DFT results

Fe$_5$B$_6$ (Cmmm, no. 65), (101) facet / r²SCAN / vacuum work function 5.05 eV
V$_2$NiGa (Immm, no. 71), (112) facet / r²SCAN / surface energy γ 2.08 J/m2
iron carbide (P6$_3$22, no. 182), (10$\bar{1}$1) facet / r²SCAN / surface energy γ 2.09 J/m2
VFeCo4Ga2 (I41/amd) / r²SCAN / elastic shear modulus 108 GPa / elastic modulus 276 GPa